First-principles data

Q: What does r²SCAN+D3(BJ)-ATM give for a neutral O interstitial (O_i) in HfIrRh2 (P4/mmm, #123) (32 atoms per supercell, pure elements as reference)?
A: The energy of formation is -0.59 eV.

Task: estimate the SevenNet-l3i5 (machine-learned potential) result for neutral Mn on the Ga site (MnGa) in Mn2FeGa (P4/mmm, #123) (32 atoms per supercell, pure elements as reference).
Answer: energy of formation 0.93 eV